DFT results

Formula; Case; Method; Remark; Result
gaseous Zr(vinyl)(NMe2)2; name: bis(dimethylamido)(vinyl)zirconium; ωB97M-V//ωB97X-D3(BJ); not checked against measurements; adiabatic electron affinity (AEA) 0.09 eV
gaseous W(CO)5(CNMe); name: pentacarbonyl(methyl isocyanide)tungsten; r²SCAN-D4//ωB97X-D3(BJ); not checked against measurements; "electron affinity (adiabatic, anion in loosely held pieces) 0.49 eV; vertical detachment energy of the anion (weakly bound fragments) 2.85 eV"
gaseous CuO; name: copper monoxide; B2GP-PLYP-D3(BJ)//ωB97X-D3(BJ); this method's mean absolute error is over its lab check's limit; adiabatic electron affinity (AEA) 1.99 eV
gaseous Zr(SiMe3)(OMe)3; name: trimethoxo(trimethylsilyl)zirconium; r²SCAN-D4//ωB97X-D3(BJ); "not checked against measurements; the ion is at best metastable; a dipole-bound anion wouldn't show in this basis"; adiabatic electron affinity (AEA) 0.02 eV
gaseous VCl2(OSiMe3); name: dichloro(trimethylsiloxo)vanadium; ωB97M-V//ωB97X-D3(BJ); not checked against measurements; adiabatic electron affinity (AEA) 2.31 eV
gaseous AuCl; name: gold monochloride; PBE0-D3(BJ)//ωB97X-D3(BJ); -; adiabatic electron affinity (AEA) 2.11 eV